DFT results

## Nb2Si6W (C222)
MACE-MPA-0 (machine-learned potential) results
bulk modulus: 246 GPa

## Ba3Ta2TiO9 (P-3m1)
SevenNet-0 (machine-learned potential) results
bulk modulus: 155 GPa

## Hf4S7Se (Cm)
MACE-MPA-0+D3(BJ) (machine-learned potential) results
bulk modulus: 43 GPa

## Ba3S2Se2Sr3Te2 (P2/m)
DFT-r2SCAN results
bulk modulus: 39 GPa

## Ge4MoNb (C2/m)
DFT-PBEsol results
bulk modulus: 167 GPa

## Cu2V3 (I4/mmm)
DFT-PBEsol results
bulk modulus: 191 GPa

## Zr5Ta3Rh (Imm2)
PET-OMat-S (machine-learned potential) results
bulk modulus: 115 GPa

## Ge2Mn2Sr (Fmmm)
SevenNet-l3i5 (machine-learned potential) results
remark: doubtful: it relaxed to a cell whose proportions differ from the given one's by over 8%
bulk modulus: 51 GPa

## AlInPd6 (Fm-3m)
DFT-r2SCAN results
bulk modulus: 171 GPa

## Ni3Pd (R-3m)
DFT-r2SCAN results
bulk modulus: 203 GPa

## NiRuSn2Ta2 (I-42d)
MACE-MPA-0 (machine-learned potential) results
bulk modulus: 184 GPa

## MgO5Zn4 (Immm)
SevenNet-l3i5 (machine-learned potential) results
bulk modulus: 166 GPa

## Ag2Br4Hg (I-42m)
DFT-PBEsol results
bulk modulus: 11 GPa

## Bi6O12Te (R-3)
MACE-MPA-0 (machine-learned potential) results
bulk modulus: 86 GPa

## As3B2In2P (Cm)
PET-OMat-S (machine-learned potential) results
bulk modulus: 76 GPa

## Cu6InSn (P-6m2)
MACE-MPA-0 (machine-learned potential) results
bulk modulus: 106 GPa

## RhCoAl2 (Fm-3m)
DFT-PBEsol results
bulk modulus: 201 GPa

## Mo2TaW2 (R-3m)
DFT-PBEsol results
bulk modulus: 282 GPa

## Au5Cu2 (C2/c)
EAM (force field) results
bulk modulus: 201 GPa

## AlBPSb (P3m1)
DFT-PBEsol results
bulk modulus: 91 GPa

## Al2AsGa2In2P3Sb2 (P1)
PET-OMat-S (machine-learned potential) results
bulk modulus: 54 GPa

## CaS2Sr (I41/amd)
MACE-MPA-0 (machine-learned potential) results
bulk modulus: 54 GPa

## MgS2Se2Zn3 (Cmm2)
DFT-PBEsol results
bulk modulus: 66 GPa

## C6N6PtRb2 (P-31m)
SevenNet-l3i5+D3(BJ) (machine-learned potential) results
bulk modulus: 16 GPa

## Ga2PdY2 (C2/m)
PET-OMat-S (machine-learned potential) results
bulk modulus: 78 GPa

## CN3Ti2Zr2 (R3m)
PET-OMat-S (machine-learned potential) results
bulk modulus: 245 GPa

## Pt2Co3Cu3 (C222)
DFT-r2SCAN results
bulk modulus: 189 GPa

## Co2NiPtCu6 (Pm)
EAM (force field) results
bulk modulus: 149 GPa

## Ni3GeSi2 (P21/m)
SevenNet-0 (machine-learned potential) results
bulk modulus: 168 GPa

## MoNbSi (Pnma)
DFT-PBEsol results
bulk modulus: 229 GPa

## AlNb2Ta2V (C2/m)
PET-MAD-S 1.6 (machine-learned potential) results
bulk modulus: 159 GPa

## Al3GaSe8Zn2 (R-3m)
GAM results
bulk modulus: 55 GPa